First-principles data

| compound | space group | system | functional | result |
|---|---|---|---|---|
| gamma-TeO2 (010) | - | terminated by Te over O | r²SCAN | shift of the outer Te atoms toward the vacuum, relative to the slab midplane -0.17 Å |
| Y3PTe2 (131) | C2/m | terminated by Y over YPTe2 | r2SCAN+rVV10 | shift of the outer Y atoms toward the vacuum, relative to the slab midplane -0.37 Å |
| MgSnF6 (01-12) | R-3 | terminated by a half-occupied layer of F over 2 F and MgSn | r²SCAN | shift of the outer F atoms toward the vacuum, relative to the slab midplane 0.06 Å |
| Y3CuSiS7 (11-20) | P6_3 | terminated by Y over YS | r²SCAN | shift of the outer Y atoms toward the vacuum, relative to the slab midplane -0.36 Å |
| Y3As2P (0001) | P-3m1 | terminated by a half-occupied layer of Y over As, Y and P | r²SCAN | shift of the outer Y atoms toward the vacuum, relative to the slab midplane -0.45 Å |
| DyP5 (010) | P2_1/m | terminated by a half-occupied layer of DyP over P | r²SCAN | shift of the outer Dy atoms toward the vacuum, relative to the slab midplane -0.57 Å; shift of the outer P atoms toward the vacuum, relative to the slab midplane 0.23 Å |
| Y2IrAgC | P4/mmm | (110) surface, ending in half a plane of Y over IrAgC | r²SCAN | shift of the outer Y atoms toward the vacuum, relative to the slab midplane -0.12 Å |
| Bi2Pd(SeO3)4 | P21/c | (10-1) surface, ending in half a plane of Se2O4 over O, Bi, O, SeO, PdO2, SeO, O, Bi, O, Se2O4 and O | r²SCAN | shift of the outer Se atoms toward the vacuum, relative to the slab midplane 0.02 Å |
| SmOs2 (0001) | P6_3/mmc | terminated by a half-occupied layer of Os over Sm | r²SCAN | shift of the outer Os atoms toward the vacuum, relative to the slab midplane -0.50 Å |
| YCo3 (10-11) | R-3m | terminated by a half-occupied layer of Y over Co | r²SCAN | shift of the outer Y atoms toward the vacuum, relative to the slab midplane -0.35 Å |
| C16H12CdN10S2 (011) | P-1 | terminated by H over CH | r2SCAN+rVV10 | shift of the outer H atoms toward the vacuum, relative to the slab midplane -0.88 Å |
| LiYSiO4 (12-1) | P2_1/c | terminated by O over O and 2 O | r²SCAN | shift of the outer O atoms toward the vacuum, relative to the slab midplane -0.07 Å |
| In3S4 (311) | Fd-3m | terminated by a half-occupied layer of In over 3 S | r²SCAN | shift of the outer In atoms toward the vacuum, relative to the slab midplane 0.13 Å |
| PrTeCl (111) | P4/nmm | terminated by Pr over Te | r2SCAN+rVV10 | shift of the outer Pr atoms toward the vacuum, relative to the slab midplane -0.44 Å |
| Ca2Ta2O7 | C2/m | (110) surface, ending in O over O and Ca | r²SCAN | shift of the outer O atoms toward the vacuum, relative to the slab midplane -0.07 Å |
| LaCuOTe | P4/nmm | (101) surface, ending in Te over CuO | r²SCAN | shift of the outer Te atoms toward the vacuum, relative to the slab midplane 0.12 Å |
| C8H9CoNO6 (110) | P-1 | terminated by H (out of HON) over 2 H (out of 3 H), H (out of 3 H), ON (out of HON) and 2 H | r2SCAN+rVV10 | shift of the outer H atoms toward the vacuum, relative to the slab midplane 0.00 Å |
| NdGeSi (011) | Imma | terminated by Nd over Si | r²SCAN | shift of the outer Nd atoms toward the vacuum, relative to the slab midplane -0.39 Å |
| Ga3AlO6 (01-12) | R-3 | terminated by 2 O over 2 Ga | r²SCAN | shift of the outer O atoms toward the vacuum, relative to the slab midplane 0.13 Å |
| ScPdPtGa (110) | F-43m | terminated by ScPdPtGa over ScPdPtGa | r²SCAN | shift of the outer Pt atoms toward the vacuum, relative to the slab midplane -0.17 Å; shift of the outer Ga atoms toward the vacuum, relative to the slab midplane -0.01 Å; shift of the outer Sc atoms toward the vacuum, relative to the slab midplane 0.07 Å; shift of the outer Pd atoms toward the vacuum, relative to the slab midplane -0.11 Å |
| Tb3MnB7 (100) | Cmcm | terminated by Tb3MnB7 over Tb3MnB7 | r²SCAN | shift of the outer Tb atoms toward the vacuum, relative to the slab midplane 0.20 Å; shift of the outer Mn atoms toward the vacuum, relative to the slab midplane -0.05 Å |
| W5Ge3 (100) | I4/mcm | terminated by W over Ge | r²SCAN | shift of the outer W atoms toward the vacuum, relative to the slab midplane -0.42 Å |
| PtAg3 (111) | Pm-3m | terminated by PtAg3 over PtAg3 | r²SCAN | shift of the outer Pt atoms toward the vacuum, relative to the slab midplane -0.10 Å; shift of the outer Ag atoms toward the vacuum, relative to the slab midplane 0.03 Å |
| Ca3Fe3N5 (10-1) | P-1 | terminated by Ca over Fe | r²SCAN | shift of the outer Ca atoms toward the vacuum, relative to the slab midplane -0.22 Å |